Calculated properties

According to r²SCAN, trigonal Cs1 F6 Ga1 Pd1 (space group P312, no. 149) has an electron DOS effective mass of 22 m_e, an effective DOS N_c (T = 300 K) of 2.6e+21 per cm³, an energy of the next same-spin conduction band above the lowest conduction band of 0.04 eV, a density of states effective mass of holes of 24 m_e, a valence-band effective DOS at 300 K of 2.9e+21 per cm³ and a separation of the two highest valence bands in the VBM spin channel of 0.05 eV.
According to r2SCAN+rVV10, C14H18N2S6 (space group P-1) has an electron DOS effective mass of 6.3 m_e, an effective DOS N_c (T = 300 K) of 4e+20 per cm³, an energy separation between the two lowest conduction bands of 1.59 eV, a hole effective mass of 4.0 m_e, a density of states effective mass of holes of 5.2 m_e and a valence-band effective DOS at 300 K of 3e+20 per cm³.
According to r2SCAN+rVV10, orthorhombic Bi2 Ca5 Ge1 (space group Pnma, no. 62) has an electron DOS effective mass of 0.87 m_e, an effective DOS N_c (T = 300 K) of 2e+19 per cm³, an energy separation between the two lowest conduction bands of 0.06 eV, a hole effective mass of 0.55 m_e, a density of states effective mass of holes of 1.1 m_e and a valence-band effective DOS at 300 K of 3e+19 per cm³.
According to r²SCAN, trigonal Fr1 Ho1 K2 O8 P2 (space group P-3m1, no. 164) has an electron DOS effective mass of 0.43 m_e, an effective DOS N_c (T = 300 K) of 7.2e+18 per cm³, an energy separation between the two lowest conduction bands of 0.44 eV, a hole effective mass of 5.5 m_e, a density of states effective mass of holes of 11 m_e and a valence-band effective DOS at 300 K of 8.6e+20 per cm³.
According to r2SCAN+U, orthorhombic potassium manganese chloride (KMnCl3) (space group Pnma, no. 62) has an electron DOS effective mass of 2.2 m_e, an effective DOS N_c (T = 300 K) of 7.9e+19 per cm³, an energy of the next same-spin conduction band above the lowest conduction band of 0.00 eV, a hole effective mass of 4.4 m_e, a density of states effective mass of holes of 6.7 m_e and a valence-band effective DOS at 300 K of 4.4e+20 per cm³.
According to r2SCAN+rVV10, orthorhombic Cs2 Hf1 Li2 Po4 (space group C222, no. 21) has an electron DOS effective mass of 1.1 m_e, an effective DOS N_c (T = 300 K) of 2.8e+19 per cm³, an energy separation between the two lowest conduction bands of 0.21 eV, a hole effective mass of 0.64 m_e, a density of states effective mass of holes of 0.63 m_e and a valence-band effective DOS at 300 K of 1.2e+19 per cm³.
At the r2SCAN+U level, tetragonal Cd1 F6 Fe1 K2 (space group I4/mmm, no. 139) shows an electron DOS effective mass of 0.52 m_e, an effective DOS N_c (T = 300 K) of 9.5e+18 per cm³, an energy of the next same-spin conduction band above the lowest conduction band of 1.30 eV, a density of states effective mass of holes of 18 m_e, a valence-band effective DOS at 300 K of 1.9e+21 per cm³ and a separation of the two highest valence bands in the VBM spin channel of 1.35 eV.
According to r²SCAN, trigonal Bi1 Ir1 O6 Y1 (space group P-31c, no. 163) has an electron DOS effective mass of 6.7 m_e, an effective DOS N_c (T = 300 K) of 4.4e+20 per cm³, an energy of the next same-spin conduction band above the lowest conduction band of 0.04 eV, a hole effective mass of 0.63 m_e, a density of states effective mass of holes of 0.60 m_e and a valence-band effective DOS at 300 K of 1.2e+19 per cm³.
At the r2SCAN+rVV10 level, monoclinic C12H10CoN2O6 (space group C2/c, no. 15) shows an electron DOS effective mass of 8.4 m_e, an effective DOS N_c (T = 300 K) of 6.1e+20 per cm³, an energy of the next same-spin conduction band above the lowest conduction band of 0.00 eV, a density of states effective mass of holes of 15 m_e, a valence-band effective DOS at 300 K of 1.4e+21 per cm³ and a separation of the two highest valence bands in the VBM spin channel of 0.00 eV.
According to r²SCAN, rhombohedral samarium oxyfluoride has an electron DOS effective mass of 4.8 m_e, an effective DOS N_c (T = 300 K) of 2.7e+20 per cm³, an energy separation between the two lowest conduction bands of 1.50 eV, a hole effective mass of 2.6 m_e, a density of states effective mass of holes of 8.1 m_e and a valence-band effective DOS at 300 K of 5.8e+20 per cm³.
At the r2SCAN+rVV10 level, BaHfS3 (space group Pm-3m) shows an electron DOS effective mass of 0.98 m_e, an effective DOS N_c (T = 300 K) of 2.4e+19 per cm³, an energy separation between the two lowest conduction bands of 0.00 eV, a hole effective mass of 0.92 m_e, a density of states effective mass of holes of 2.7 m_e and a valence-band effective DOS at 300 K of 1.1e+20 per cm³.
At the r²SCAN level, trigonal Bi1 Cs1 O6 Te1 (space group P312, no. 149) shows an electron DOS effective mass of 0.65 m_e, an effective DOS N_c (T = 300 K) of 1.3e+19 per cm³, an energy separation between the two lowest conduction bands of 2.84 eV, a hole effective mass of 8.2 m_e, a density of states effective mass of holes of 9.5 m_e and a valence-band effective DOS at 300 K of 7.3e+20 per cm³.
At the r2SCAN+rVV10 level, rhombohedral Ac3 K3 Pa1 S8 (space group R-3m, no. 166) shows an electron DOS effective mass of 0.88 m_e, an effective DOS N_c (T = 300 K) of 2.1e+19 per cm³, an energy of the next same-spin conduction band above the lowest conduction band of 0.25 eV, a spin splitting between the conduction band edges of 0.08 eV, a density of states effective mass of holes of 11 m_e and a valence-band effective DOS at 300 K of 8.5e+20 per cm³.
According to r2SCAN+U, monoclinic Ca2 Nb2 Ni1 O8 (space group C2/c, no. 15) has an electron DOS effective mass of 5.0 m_e, an effective DOS N_c (T = 300 K) of 2.8e+20 per cm³, an energy of the next same-spin conduction band above the lowest conduction band of 0.00 eV, a spin splitting between the conduction band edges of 0.28 eV, a hole effective mass of 4.5 m_e and a density of states effective mass of holes of 4.0 m_e.
At the r2SCAN+rVV10 level, orthorhombic Ag2 Ge1 Mn1 Se4 (space group Pmn2_1, no. 31) shows an electron DOS effective mass of 0.18 m_e, an effective DOS N_c (T = 300 K) of 1.9e+18 per cm³, an energy of the next same-spin conduction band above the lowest conduction band of 0.64 eV, a hole effective mass of 0.90 m_e, a density of states effective mass of holes of 1.4 m_e and a valence-band effective DOS at 300 K of 4.3e+19 per cm³.
At the r2SCAN+U level, Rb3BaMn2F9 (space group P-3m1) shows an electron DOS effective mass of 0.56 m_e, an effective DOS N_c (T = 300 K) of 1.1e+19 per cm³, an energy of the next same-spin conduction band above the lowest conduction band of 1.65 eV, a density of states effective mass of holes of 30 m_e, a valence-band effective DOS at 300 K of 4.2e+21 per cm³ and a separation of the two highest valence bands in the VBM spin channel of 0.00 eV.